| Compound | Symmetry | Theory | net magnetic moment μ [μB per atom] |
|---|---|---|---|
| C12H12Cl4CuN2 | P-1 | BEEF-vdW | 0.03 |